CrB-type PrNi by r²SCAN (remark: 4f moments left out) -> net moment 0.00 μB/atom; vs observed: saturation moment per atom = 1.13 μB (bulk magnetization)
Mg7Pt8Tl [P4/mmm] by r²SCAN -> energy of formation -0.81 eV/atom
Ba<sub>4</sub>CaGa<sub>2</sub>Bi [#140] by r²SCAN -> energy of formation -0.63 eV/atom
Bi<sub>2</sub>WO<sub>6</sub> [#41], (131)-oriented surface by r²SCAN (remark: may be polar) -> surface energy 1.08 J/m2
Ba<sub>2</sub>Ru<sub>2</sub>Cu<sub>4</sub>P<sub>5</sub> [#107], (001)-oriented surface by r²SCAN -> surface energy 0.68 J/m2
VCr<sub>2</sub>B<sub>4</sub> [#71] by r²SCAN -> calculated band gap 0.00 eV
LuBi3O6 [I-42m] by r²SCAN -> net moment 0.00 μB/atom
La<sub>3</sub>Mg<sub>3</sub>Ni<sub>2</sub>Ag [#189] by GGA-PBEsol -> bulk modulus 59 GPa